Simulation summary

Compound & Symmetry & System & Method & Surface formation energy [J m-2] \\
\hline
AuAsTe & C2/m & (100) surface plane, 17.7 Å slab & r²SCAN & 0.26 \\